(0001)-oriented α-Al2O3 with a hydroxylated surface containing 15.3 bridged OH groups/nm², etch step *Al + *OH + HF(g) + NH3(g) → *Al-F + H2O(g) + NH3(g) (HF turning OH into H2O, with NH3 as the proton's relay), surface area of 1.37 nm² per cell; rev-vdW-DF2//r2SCAN+rVV10 (remark: not checked against measurements; a surface atom is also pulled from its site); reaction energy ΔE = E(separated products) − E(separated reactants) 1.37 eV; energy of reaction from the isolated reactants to the adsorbed products, without desorption -0.07 eV
a-SiCN:H with 39 at.% H (modeled as Si36N22C28H54), reaction Si-H + HCl → Si-Cl + H2 of one molecule with one Si-H bond, scission of one typical 1.49 Å bond, first shell of attacked Si: 1 H + 2 N + 1 C, of departing H: 1 Si; r2SCAN on r2SCAN+rVV10 geometries (remark: the same calculation in r2SCAN+rVV10 missed its lab check on reaction energies; the glass is a bond-switching model); reaction energy E_rxn (w.r.t. the isolated molecule and bare glass, by-product outgassed, negative if downhill) -0.74 eV
a-Ta2O5 (4.7 OH/nm²), reaction O-H* + Ru(tmm)(CO)3 → O-Ru(CO)3(tmm·H)* (Ru(tmm)(CO)3 = tricarbonyl(trimethylenemethane)ruthenium) at a full inhibitor layer of trimethoxy(propyl)silane (bound by Si(nPr)(OMe)3 + H* → SiC5H13O2* + CH4O; 1.6 per nm²), A = 1.27 nm² per cell; optB88-vdW//r2SCAN+rVV10 (remark: not checked against measurements; one patch of a glass that a learned potential made; the slab has a lower form); energy of the adsorbed products relative to the separated reactants -0.78 eV
organosilicate glass (SiCOH) with one methyl group to three Si (modelled as Si30C10O55H30), reaction Si-CH3 + NH3 → Si-NH2 + CH4 of one molecule with one Si-CH3 bond, mean over 3 typical bonds; r2SCAN on r2SCAN+rVV10 geometries (remark: the same calculation in r2SCAN+rVV10 missed its lab check on reaction energies; the glass is a bond-switching model); reaction energy E_rxn (w.r.t. the isolated molecule and bare glass, by-product outgassed, negative if downhill) -0.70 eV
decomposition of surface-bound CH2CHCHC to surface-bound CHCHCHC and hydrogen adatom on Ru(10-11); r2SCAN+rVV10//rev-vdW-DF2 (remark: not checked against measurements); ΔE_rxn (species adsorbed separately) -0.50 eV
bare Mo(110) slab, reaction MoO2Cl2 → MoO2Cl* + Cl* at a full inhibitor layer of trimethoxy(propyl)silane (bound by Si(nPr)(OMe)3 → SiC5H13O2* + CH2O* + ½ H2; 2.0 per nm²), less one molecule per cell,, A = 1.54 nm² per cell; r2SCAN+rVV10 (remark: not checked against measurements); energy of the adsorbed products relative to the separated reactants -5.64 eV
mono-Cl-terminated Si(100)-(2×1) (one Cl bonded to each dimer atom), etch step (*Ge)SiCl3 + Cl2(g) → *GeCl + SiCl4(g) (Cl2 breaking the last Si-Ge back bond; once the site has reacted with 2 Cl2; Ge in place of three of the site's Si neighbours), surface area of 1.18 nm² per cell; RPBE//r2SCAN+rVV10 (remark: not checked against measurements; includes the strain of a crowded layer); reaction energy ΔE = E(separated products) − E(separated reactants) -4.79 eV
the reaction cyclo[CCCH2CH2CH(O)CCHCH2]* → CCHCH2CCCH2CH2CHO* on Ir(211); RPBE//rev-vdW-DF2 (remark: not checked against measurements); ΔE_rxn (species adsorbed separately) -0.81 eV
dissociation step MoO(NH)(OH)Cl2(ad) → MoO(OH)Cl2(ad) + NH(ad) on β-Mo2N(001) with mixed Mo/N termination; r2SCAN+rVV10//rev-vdW-DF2 (remark: this method puts whole depositions too far uphill); ΔE_rxn (species adsorbed separately) -0.67 eV
Cl-covered Nb(110) (0.8 Cl atoms per nm² on the terrace), etch step *NbOCl2 + *Cl → NbOCl3(g) (the Nb is an adatom, and takes Cl from the terrace), surface area of 1.23 nm² per cell; r2SCAN+rVV10 (remark: not checked against measurements); ΔE to the separated products 5.78 eV; reaction energy with the products still adsorbed 0.34 eV; desorption energy of the volatile product 5.44 eV; reaction energy to the adsorbed product in its most stable configuration found 0.00 eV; desorption energy of the gas-phase product from its most stable adsorbed configuration found 5.78 eV
cleavage of surface-bound TiF into adsorbed Ti and F atoms on the Al-terminated (110) facet of γ-TiAl; r2SCAN+rVV10//rev-vdW-DF2 (remark: this method puts whole depositions too far uphill; the energy of spin polarization is rev-vdW-DF2's; the slab's lower magnetic state isn't used); ΔE_rxn (species adsorbed separately) 0.87 eV
clean GaN(10-10) surface, reaction Zn(C2H5)2(g) → ZnC2H5* + C2H5* (dissociative adsorption; ZnC2H5 goes to the N atom and C2H5 to the Ga atom) at two top atoms that surface each other across a trough (bare Ga and bare N), A = 1.32 nm² per surface cell; r2SCAN+rVV10 (remark: not checked against measurements); reaction energy relative to the separated reactants -2.28 eV
amorphous WO3 with 4.1 OH per nm² (a model of tungsten's native oxide), reaction O-H* + HfCl4 → O-HfCl3* + HCl at a full inhibitor layer of acetic acid (bound by AcOH + OH* → C2H3O2* + H2O; 3.4 per nm²), less one molecule per cell,, 1.46 nm² cell; r2SCAN+rVV10 (remark: not checked against measurements; one patch of a glass that a learned potential made; other bonds change too); net reaction energy with reactants and products at infinite separation -0.38 eV
the reaction SiH3I* → SiH2I* + H* on Si-terminated ZrSi2(021) (axes c < a < b); RPBE//rev-vdW-DF2 (remark: not checked against measurements); ΔE_rxn (species adsorbed separately) -1.12 eV
bromine transfer from adsorbed SiH3Br to the Si-terminated (10-11) surface of hexagonal MoSi2 to form adsorbed SiH3; RPBE//rev-vdW-DF2 (remark: not checked against measurements; the surface itself rearranges); ΔE_rxn (species adsorbed separately) -0.69 eV
amorphous SiO2 with 4.1 OH per nm², reaction [C4H11O2Si]* + Ru(tmm)(CO)3 → [C4H11O2Si]Ru(tmm)(CO)2* + CO (Ru(tmm)(CO)3 = tricarbonyl(trimethylenemethane)ruthenium) at a full inhibitor layer of butyltrihydroxysilane (bound by Si(nBu)(OH)3 + H* → SiC4H11O2* + H2O; 2.8 per nm²), less one molecule per cell,, 1.45 nm² cell; HSE06-D3(BJ)//r2SCAN+rVV10 (remark: not checked against measurements; one patch of a glass that a learned potential made; the slab has a lower form); energy of the adsorbed products relative to the separated reactants 0.77 eV; net reaction energy with reactants and products at infinite separation 0.98 eV